SCAN predicts that cesium copper silver arsenide (Cs4CuAgAs2) in C2/m (remark: doubtful: it includes the strain energy of another functional's geometry) has an energy of mixing from Cs2AgAs and Cs2CuAs in the Cmcm structure of 1.907 meV/atom.